Computed values

According to DFT-r2SCAN, Bi incorporated on the Se sublattice in TaPtSe2Te2 (space group #164) (site fraction 1/8) (remark: doubtful: it includes the strain energy of another functional's geometry) has a substitution energy of 0.65 eV. According to SevenNet-l3i5 (machine-learned potential), Y substituting for Sn in α-SnO (space group P4/nmm) (1 in 16) (remark: doubtful: it includes the strain energy of another functional's geometry) has a substitution energy of -3.22 eV. At the DFT-r2SCAN level, As incorporated on the Ge sublattice (9-fold site) in Sr2Au2Ge3 (space group #11) (site fraction 1/12) shows a substitution energy of -0.65 eV. At the DFT-HSE06 level, Sn incorporated on the In sublattice in InGa3Al2As6 (space group #1) (site fraction 1/4) (remark: doubtful) shows a substitution energy of 1.53 eV. At the MACE-MPA-0 (machine-learned potential) level, Ge substituting for Si in TaCoSi (space group Pnma) (1 in 8) shows a substitution energy of 0.96 eV. According to DFT-PBEsol, Nb incorporated on the Hf sublattice in HfIrCu4 (space group #216) (site fraction 1/4) has a substitution energy of 0.72 eV. At the r2SCAN+rVV10 level, Zn incorporated on the Mg sublattice in Ca3Mg2Ag (space group #123) (site fraction 1/8) shows a substitution energy of -0.10 eV. At the AM05 level, Ca incorporated on the Ba sublattice in rhombohedral BaCN2 (site fraction 1/12) (remark: doubtful: it includes the strain energy of another functional's geometry) shows a substitution energy of 0.02 eV. According to DFT-r2SCAN, Cr incorporated on the Cu sublattice in chalcopyrite CuAlTe2 (site fraction 1/8) has a substitution energy of 0.52 eV. According to PET-OMat-S (machine-learned potential), As incorporated on the Si sublattice in Sr3Pd7Si2 (space group #12) (site fraction 1/6) has a substitution energy of 0.70 eV. According to HSE06+D3(BJ), Ta incorporated on the W sublattice (site 2 of 2) in W2TiMoSe8 (space group #8) (site fraction 1/4) has a substitution energy of -0.75 eV. At the DFT-PBEsol level, vanadium incorporated on the Ti sublattice in TiMo3Si2C6 (space group #156) (site fraction 1/4) shows a substitution energy of 0.48 eV. According to SevenNet-l3i5 (machine-learned potential), Cu incorporated on the Ag sublattice in chalcopyrite AgGaS2 (site fraction 1/8) has a substitution energy of -0.05 eV. According to TM, Zn substituting for In in Fr2ScInBr6 (space group Fm-3m) (1 in 4) (remark: doubtful: it includes the strain energy of another functional's geometry) has a substitution energy of 1.30 eV. At the DFT-r2SCAN level, Pd incorporated on the Ti sublattice in L12 TiPt3 (space group #221) (site fraction 1/8) shows a substitution energy of 2.70 eV. At the DFT-PBEsol level, Fe substituting for Mn in Mn3Co (space group P63/mmc) (1 in 18) shows a substitution energy of 0.00 eV. At the DFT-PBEsol level, Al incorporated on the As sublattice in ScPd5As (space group #123) (site fraction 1/4) shows a substitution energy of -0.70 eV. According to PET-MAD-S 1.6 (machine-learned potential), Rb incorporated on the Ba sublattice in BaSrGe2 (space group #26) (site fraction 1/8) has a substitution energy of 1.33 eV. At the DFT-PBEsol level, Bi incorporated on the Sn sublattice (site 2 of 4) in Au6CuInSn8 (space group #164) (site fraction 1/24) shows a substitution energy of 0.38 eV. At the DFT-HSE06 level, Cu incorporated on the Pt sublattice in BaPt4Ge12 (space group #204) (site fraction 1/8) shows a substitution energy of 1.94 eV. According to HSE06+D3(BJ), Pt incorporated on the Ta sublattice (site 1 of 3) in 4Ha-TaSe2 (site fraction 1/16) (remark: doubtful: the cells may differ in a second way, such as a distortion that only some of them made, so their differences needn't come from the stated change) has a substitution energy of 1.59 eV. At the DFT-HSE06 level, P substituting for Ge (site 2 of 3) in Sn2Ge3Si7 (space group Pm) (1 in 6) (remark: doubtful: it includes the strain energy of another functional's geometry) shows a substitution energy of 0.75 eV. At the r2SCAN+SOC level, Ba incorporated on the La sublattice in SrLaRu2Ge2 (space group #99) (site fraction 1/4) (remark: doubtful: it includes the strain energy of another functional's geometry) shows a substitution energy of 0.70 eV. At the LAK level, Mn incorporated on the Ni sublattice (4-fold site) in Ni3S4 (space group #141) (site fraction 1/12) (remark: doubtful: it includes the strain energy of another functional's geometry) shows a substitution energy of 0.79 eV. At the DFT-r2SCAN level, Cl incorporated on the C sublattice (site 2 of 3) in Nb8C3N5 (space group #38) (site fraction 1/6) shows a substitution energy of 0.74 eV. According to r2SCAN+SOC, Cd incorporated on the In sublattice in CaLaZnIn (space group #216) (site fraction 1/8) (remark: doubtful: it includes the strain energy of another functional's geometry) has a substitution energy of 0.49 eV. According to BLYP, Cd incorporated on the In sublattice in SrScPt2In (space group #119) (site fraction 1/5) (remark: doubtful: it includes the strain energy of another functional's geometry) has a substitution energy of 0.08 eV. According to MACE-MPA-0 (machine-learned potential), Sc incorporated on the Ta sublattice in TaW4Mo (space group #11) (site fraction 1/4) has a substitution energy of 1.00 eV. According to DFT-HSE06, Ge incorporated on the C sublattice (site 3 of 5) in WTi2Si2C5 (space group #160) (site fraction 1/20) has a substitution energy of 3.78 eV. At the DFT (LDA) level, Se incorporated on the S sublattice in TeS2 (space group #5) (site fraction 1/16) (remark: doubtful: it includes the strain energy of another functional's geometry) shows a substitution energy of 0.11 eV. At the MACE-MPA-0+D3(BJ) (machine-learned potential) level, Sn incorporated on the Ge sublattice in chalcopyrite CdGeP2 (space group #122) (site fraction 1/8) shows a substitution energy of 0.05 eV. At the DFT-PBEsol level, Cl incorporated on the S sublattice in Ti2S3 (space group #148) (site fraction 1/18) shows a substitution energy of 0.09 eV.